Computed values

Q: What does TM give for the V-Al compound V5Al (Cmmm)?
A: The density of states within about 0.2 eV of the Fermi energy is 0.959 states/eV per atom.

Task: estimate the LDA result for the Ta-W compound Ta2W (I4/mmm).
Answer: density of states within about 0.2 eV of the Fermi energy 0.884 states/eV per atom and average band velocity magnitude at E_F 5.625 10⁵ m/s

Task: estimate the LDA result for the Pt-Al compound Pt3Al (P-6m2).
Answer: density of states within about 0.2 eV of the Fermi energy 0.476 states/eV per atom

Q: What does HSE06 give for the Ba-Zn-Au compound Ba2ZnAu (P3m1)?
A: The density of states within about 0.2 eV of the Fermi energy is 0.946 states/eV per atom.

Q: What does WC give for the Cu-Al compound CuAl5 (P2/m) (at the lattice parameters of AgAl5)?
A: The density of states within about 0.2 eV of the Fermi energy is 0.389 states/eV per atom.

Task: estimate the r2SCAN result for lutetium oxide (LuO) (P6_3/mmc).
Answer: density of states within about 0.2 eV of the Fermi energy 0.286 states/eV per atom, average band velocity magnitude at E_F 4.425 10⁵ m/s, free-carrier plasma energy averaged over all directions 5.069 eV, unscreened plasma energy in the basal plane 3.801 eV, c-axis Drude plasma frequency 6.942 eV and orientationally averaged ρλ figure of merit 12.60 10⁻¹⁶ Ω m²

Task: estimate the LDA result for the Sc-Pt-Mg compound Sc3Pt2Mg (P4/mmm).
Answer: density of states within about 0.2 eV of the Fermi energy 0.734 states/eV per atom

Task: estimate the HSE12s result for the Ta-V-Pt compound TaVPt6 (Cmmm) ((001) in-plane biaxial strain of +2.4%, no out-of-plane cell relaxation).
Answer: density of states within about 0.2 eV of the Fermi energy 0.441 states/eV per atom, spin polarisation near the Fermi level 14.40 %, largest atomic spin magnetic moment 1.953 μB, strain energy per atom 62.73 meV atom⁻¹ and half-trace of the in-plane stress tensor (compression negative) 12.75 GPa

Task: estimate the MS-B86bl result for the Pd-Ag compound PdAg5 (Cmmm) (ε_biax = +1.6% in the (100) plane).
Answer: density of states within about 0.2 eV of the Fermi energy 0.280 states/eV per atom

Task: estimate the rev-vdW-DF2 result for the Fe-Pt-Co compound Fe2Pt3Co (C2/m).
Answer: density of states within about 0.2 eV of the Fermi energy 0.890 states/eV per atom, spin polarisation near the Fermi level -55.40 % and largest atomic spin magnetic moment 2.995 μB

Q: What does HSE12s+SOC give for the Mo-Cu compound MoCu (P2_1/m)?
A: The density of states within about 0.2 eV of the Fermi energy is 0.473 states/eV per atom and the average band velocity magnitude at E_F is 5.022 10⁵ m/s.

Q: What does rVV10 give for TaZr2S6 (P-3m1)?
A: The density of states within about 0.2 eV of the Fermi energy is 0.338 states/eV per atom.

Q: What does LDA (VWN) give for the Sc-Pt-Zn compound ScPt2Zn (I4/mmm)?
A: The density of states within about 0.2 eV of the Fermi energy is 0.291 states/eV per atom and the average band velocity magnitude at E_F is 7.358 10⁵ m/s.

Q: What does mTASK give for Ga (Cmcm) (pressurized to 3 GPa)?
A: The density of states within about 0.2 eV of the Fermi energy is 0.305 states/eV per atom and the average band velocity magnitude at E_F is 16.58 10⁵ m/s.

Task: estimate the optPBE-vdW result for hafnium niobium gallium nitride (HfNb3Ga2N2) (P3m1).
Answer: density of states within about 0.2 eV of the Fermi energy 0.535 states/eV per atom

Task: estimate the HSE06 result for scandium tin oxide (Sc2SnO) (R-3m).
Answer: density of states within about 0.2 eV of the Fermi energy 0.385 states/eV per atom and average band velocity magnitude at E_F 5.907 10⁵ m/s

Q: What does HSE12+SOC give for TaPt2SSe5 (P3m1) ((0001) in-plane biaxial strain of +1.6%, no out-of-plane cell relaxation)?
A: The density of states within about 0.2 eV of the Fermi energy is 0.198 states/eV per atom.

Q: What does HSE03 give for the Sr-Mg-Ag-Sn compound SrMgAgSn2 (I-4m2) (uniaxially strained by -3% along [001])?
A: The density of states within about 0.2 eV of the Fermi energy is 0.206 states/eV per atom and the stress along the uniaxial loading direction (positive for tension) is -2.548 GPa.

Q: What does PBEsol give for Cs4Hg2PAs (P-6m2)?
A: The density of states within about 0.2 eV of the Fermi energy is 0.770 states/eV per atom.

Q: What does HSE12 give for the Y-Lu-Au-Zn compound Y2LuAuZn2 (P-3m1)?
A: The density of states within about 0.2 eV of the Fermi energy is 0.533 states/eV per atom.

Q: What does r2SCAN+SOC give for calcium lanthanum sulfide (Ca2LaS3) (P-3m1)?
A: The density of states within about 0.2 eV of the Fermi energy is 0.273 states/eV per atom.

Task: estimate the PBEsol result for tin germanide (Sn2Ge3) (R3m).
Answer: density of states within about 0.2 eV of the Fermi energy 0.059 states/eV per atom, G_VRH 31.64 GPa, E_VRH 79.49 GPa, elastic constant C11 100.2 GPa, elastic constant C12 35.15 GPa and elastic constant C13 27.39 GPa

Q: What does PBEsol give for Ti2FeIr2PdAl2 (P-4m2) (ε_biax = -1% in the (001) plane)?
A: The density of states within about 0.2 eV of the Fermi energy is 0.461 states/eV per atom, the spin polarisation near the Fermi level is 13.08 %, the largest atomic spin magnetic moment is 0.653 μB, the strain energy per atom is 1.222 meV atom⁻¹ and the half-trace of the in-plane stress tensor (compression negative) is -1.277 GPa.

Task: estimate the optPBE-vdW result for titanium niobium phosphide (TiNbP2) (R3m) (at the lattice parameters of ScNbP2).
Answer: density of states within about 0.2 eV of the Fermi energy 0.831 states/eV per atom and average band velocity magnitude at E_F 2.824 10⁵ m/s

Q: What does PBEsol give for NiCuGa (Amm2)?
A: The density of states within about 0.2 eV of the Fermi energy is 0.380 states/eV per atom, the G_VRH is 57.47 GPa, the E_VRH is 150.6 GPa, the VRH Poisson's ratio is 0.310, the longitudinal sound speed in the polycrystalline material is 5.212 km/s and the transverse elastic wave velocity in the polycrystal is 2.733 km/s.

Task: estimate the rMS-RPBEl result for the Nb-Pt compound NbPt2 (Immm).
Answer: density of states within about 0.2 eV of the Fermi energy 0.510 states/eV per atom and average band velocity magnitude at E_F 6.412 10⁵ m/s

Q: What does optB88-vdW give for tin germanide (SnGe7) (Pmm2)?
A: The density of states within about 0.2 eV of the Fermi energy is 0.043 states/eV per atom.

Task: estimate the TM result for CdPtSn2O6 (Cmmm) (+1.5% uniaxial strain along [001]).
Answer: density of states within about 0.2 eV of the Fermi energy 0.076 states/eV per atom, strain energy per atom 1.679 meV atom⁻¹ and stress along the uniaxial loading direction (positive for tension) 3.132 GPa

Task: estimate the HSE06 result for MoSi2-type Au2Al (I4/mmm) (-0.8% uniaxial strain along [110]).
Answer: density of states within about 0.2 eV of the Fermi energy 0.207 states/eV per atom, average band velocity magnitude at E_F 13.09 10⁵ m/s, strain energy per atom 0.245 meV atom⁻¹ and stress along the uniaxial loading direction (positive for tension) -0.531 GPa

Task: estimate the WC result for the Ta-Ga-Al compound TaGa2Al (I4/mmm).
Answer: density of states within about 0.2 eV of the Fermi energy 0.194 states/eV per atom and average band velocity magnitude at E_F 3.429 10⁵ m/s

Task: estimate the rMS-RPBEl result for the Ru-Au-Al compound Ru2AuAl3 (P4/mmm).
Answer: density of states within about 0.2 eV of the Fermi energy 0.219 states/eV per atom

Task: estimate the OFR2 result for yttrium carbide (Y3C) (R-3m).
Answer: density of states within about 0.2 eV of the Fermi energy 1.130 states/eV per atom and average band velocity magnitude at E_F 1.777 10⁵ m/s